{"compound": "lanthanum(II) fluoride (LaF2)", "space_group": "#139", "method": "r2SCAN", "net spin moment [μ_B/atom]": 0.00}
{"compound": "Ba2Sb2O7", "space_group": "Imma", "method": "r2SCAN", "bulk modulus B [GPa]": 139}